Calculated properties

When 1L PtTe₂/HfTe₂ is calculated with r2SCAN+rVV10 with HSE06 band edges (remark: this method failed a lab check: a barrier's change between two contacts, against spectra), the electron barrier is 0.838 eV and the hole barrier is -0.187 eV.

We ran HSE on Na2SeO3 (P21/c) and found that its calculated least direct gap is 5.75 eV and its calculated band gap with spin-orbit coupling is 5.68 eV.